Calculated properties

HISS gives FrRuF6 (R-3) a shear modulus (Hill average) of 4.91 GPa, a Young's modulus (Hill average) of 11.70 GPa, an elastic constant C11 of 13.78 GPa, an elastic constant C12 of 0.80 GPa, an elastic constant C13 of 2.28 GPa and an elastic constant C33 of 20.17 GPa.

PET-OMat-S (machine-learned potential) gives Ag1 Al1 Ti1 (#194) a shear modulus (Hill average) of 54.33 GPa, a Young's modulus (Hill average) of 139.3 GPa, an elastic constant C11 of 208.0 GPa, an elastic constant C12 of 77.46 GPa, an elastic constant C13 of 61.99 GPa and an elastic constant C33 of 153.7 GPa.

SevenNet-l3i5 (machine-learned potential) gives RbKTl2In4Te4 (C2/m) a shear modulus (Hill average) of 2.43 GPa, a Young's modulus (Hill average) of 6.92 GPa, a Poisson's ratio (Hill average) of 0.421, a longitudinal speed of sound in a polycrystal of 1.759 km/s, a transverse speed of sound in a polycrystal of 0.650 km/s and an elastic Debye temperature of 66.47 K.

GAM predicts that Li3NbO4 (I-42m) has a shear modulus (Hill average) of 32.80 GPa, a Young's modulus (Hill average) of 82.57 GPa, an elastic constant C11 of 83.10 GPa, an elastic constant C12 of 42.69 GPa and an elastic constant C13 of 45.08 GPa.